{"formula": "Ga8Se3S5", "sg": "P1", "case": "neutral S-on-Se antisite (site 1 of 3), 32-atom cell, from the pure elements", "xc": "r2SCAN+D3(BJ)-ATM", "remark": "doubtful: it includes the strain energy of another functional's geometry", "formation energy [eV]": -0.37}
{"formula": "Nb2Ir9Rh", "sg": "P4/mmm", "case": "neutral vacant Rh site (Va_Rh), 48-atom supercell, referenced to the pure elements", "xc": "MACE-MPA-0 (machine-learned potential)", "formation energy [eV]": 1.41}